DFT results

ordered Hg0.5Zn0.5S in Cm, neutral missing S atom (site 4 of 6), 36-site supercell
functional: HSE06+D3(BJ)
computed maximum gap around the Fermi energy: 2.078 eV
computed highest occupied to lowest unoccupied eigenvalue gap: 2.078 eV

Hf2Zr4TiNbO16 in Imm2
functional: WC
remark: doubtful
mean density of states in a window of roughly ±0.4 eV centred on E_F: 0.210 states/eV per atom
spin polarization near E_F: 56.95 %

MnFe2Ni9 in P-3m1
functional: MACE-MPA-0 (machine-learned potential)
bulk modulus B_0: 205 GPa

Ni2SbPS6 in P31m, freestanding sheet, 2 layers thick
functional: DFT-r2SCAN
remark: doubtful
WF: 5.67 eV

CaC2-II in C2/c, (010) surface, 6.1 Å film
functional: DFT-PBEsol
surface energy per unit area: 0.96 J/m^2

IrAgSi2 in Pmn21, (100) surface, 5.4 Å film
functional: DFT-PBEsol
average nearest-neighbour interatomic distance: 2.362 angstrom
film thickness (nucleus to nucleus): 3.887 angstrom
shortest nearest-neighbor distance: 2.309 angstrom

ordered Hf0.5Zr0.5C in P4/mmm, (110) slab, t_film = 9.4 Å
functional: DFT-PBEsol
WF: 4.02 eV

SnGeSb4Te8 in Cm, freestanding sheet, 2 layers thick
functional: PBE+D3(BJ)
remark: doubtful
WF: 4.96 eV

elemental sodium in Pm-3n
functional: DFT-r2SCAN
mean density of states in a window of roughly ±0.2 eV centred on E_F: 0.451 states/eV per atom

intermetallic Pt3Fe in P4/mmm, neutral missing Fe atom, 32-atom cell, Pt-rich growth conditions
functional: DFT-PBE
formation enthalpy: 0.50 eV

Mg3ZnSO3 in Amm2
functional: DFT-PBEsol
remark: doubtful
hole effective mass m_h* harmonically averaged over directions: 0.530 m0

scandium indium nitride (Sc6InN7) in C2/m, neutral missing N atom (site 2 of 4), 28-atom simulation cell, with respect to the elemental phases
functional: DFT-PBEsol
formation enthalpy: 2.26 eV